Q: What does PBE-D3 give for HF/trifluoroacetic acid at 120 °C and 5000 Pa (remark: the pressure is the additive's, beside 1,000 Pa of HF)?
A: The helper TS energy on nitride is -0.64 eV, the relative contribution of the additive-assisted pathway to the total nitride etch rate is 0.99, the transition state energy on oxide with the additive is 0.03 eV, the log₁₀ of the nitride etch rate (ER) in nanometers per minute is 2.32 and the log10 of the nitride selectivity is 8.14.